DFT results

compound & space group & theory & computed band gap [eV] \\
\hline
CrCa$_3$O$_6$ & R3 & DFT-PBEsol & 1.00 \\